1. RbIBrCl (space group Pnma): r²SCAN+rVV10 lowest optical vibration at Γ 40 cm⁻¹, highest vibration at Γ, with the longitudinal shift 243 cm⁻¹
2. Rb4BaBi2 (space group R3m): DFT (r2SCAN) lowest optical vibration at Γ 33 cm⁻¹, highest vibration at Γ, without the longitudinal shift 94 cm⁻¹
3. chalcopyrite LiInTe2 (space group I-42d): r²SCAN+rVV10 lowest optical vibration at Γ 43 cm⁻¹, highest vibration at Γ, with the longitudinal shift 334 cm⁻¹
4. RbCaBi (space group P4/nmm): r²SCAN+rVV10 lowest optical vibration at Γ 47 cm⁻¹, highest vibration at Γ, with the longitudinal shift 193 cm⁻¹
5. Pb2NaBr5 (space group I4/mcm, tetragonal): r²SCAN+rVV10 lowest optical vibration at Γ -38 cm⁻¹, highest vibration at Γ, with the longitudinal shift 158 cm⁻¹
6. MgKPO4 (space group Pna2_1, orthorhombic): r²SCAN+rVV10 lowest optical vibration at Γ 65 cm⁻¹, highest vibration at Γ, with the longitudinal shift 1164 cm⁻¹
7. Mg4As2Se (space group R-3m, rhombohedral): r²SCAN+rVV10 lowest optical vibration at Γ 68 cm⁻¹, highest vibration at Γ, with the longitudinal shift 342 cm⁻¹, mean frequency of the polar vibrations 129 cm⁻¹
8. α-V2O5 (space group Pmmn): r²SCAN+rVV10 lowest optical vibration at Γ 64 cm⁻¹, highest vibration at Γ, with the longitudinal shift 1104 cm⁻¹